Simulation summary

VMnFe4 [P-6m2] by DFT-PBEsol (remark: doubtful) => theoretical energy band gap 0.00 eV